- corundum (Al2O3), Pd_Al defect, minimum-energy configuration at every charge state: HSE (remark: the supercell may bias an open shell's anisotropy; not checked against measurements) slope of defect formation energy vs. (001) biaxial tensile strain, charge state -1, Fermi level at VBM -364 meV/%, strain sensitivity of the charged-state formation energy at the VBM, q = -1, uniaxial tensile stress along [100], signed per unit tensile strain -127 meV/%
- InGaZnO4 (P2/m), (Al_Ga + N_O) complex, chemically ordered cations, lowest-energy relaxed structure in each charge state: r²SCAN (remark: the pair may not be bound; the supercell may bias an open shell's anisotropy; not checked against measurements) dE_f/dε for biaxial strain in the (001) plane, tension positive, q = 0 13 meV/%, formation energy change per unit tensile strain under [100] uniaxial stress, defect charge 0 8 meV/%
- monoclinic HfO2, (H_i + O_i) complex, minimum-energy configuration at every charge state: HSE (remark: the pair may not be bound; the supercell may bias an open shell's anisotropy; not checked against measurements) slope of defect formation energy vs. (001) biaxial tensile strain, charge state +2, Fermi level at VBM -79 meV/%, strain sensitivity of the charged-state formation energy at the VBM, q = +2, uniaxial tensile stress along [100], signed per unit tensile strain -3 meV/%
- β-Ga2O3 (C2/m), F on O's site next to a vacancy of Ga, in its lowest form at each charge: r²SCAN (remark: the supercell may bias an open shell's anisotropy; not checked against measurements) dE_f/dε for biaxial strain in the (001) plane, tension positive, q = 0 99 meV/%, formation energy change per unit tensile strain under [100] uniaxial stress, defect charge 0 -24 meV/%
- beta-Si3N4 (P6_3/m), Pd_Si defect, minimum-energy configuration at every charge state: r²SCAN (remark: the spin is unsure; the supercell may bias an open shell's anisotropy; not checked against measurements) slope of defect formation energy vs. (001) biaxial tensile strain, charge state -1, Fermi level at VBM -273 meV/%, strain derivative of the defect formation energy for uniaxial stress along [100] (tensile strain positive), charge state -1, E_F at the VBM, minimum over defect orientations -128 meV/%, strain coefficient of the formation energy (tension positive) for uniaxial loading along [100] with free lateral relaxation, most positive over orientations, charge -1, Fermi level at E_V -35 meV/%
- α-quartz SiO2 (P3_221), (As_Si + F_i) complex, minimum-energy configuration at every charge state: HSEsol (remark: the supercell may bias an open shell's anisotropy; not checked against measurements) slope of defect formation energy vs. (001) biaxial tensile strain, charge state +1, Fermi level at VBM -7 meV/%, strain derivative of the defect formation energy for uniaxial stress along [100] (tensile strain positive), charge state +1, E_F at the VBM, minimum over defect orientations -21 meV/%, strain coefficient of the formation energy (tension positive) for uniaxial loading along [100] with free lateral relaxation, most positive over orientations, charge +1, Fermi level at E_V 8 meV/%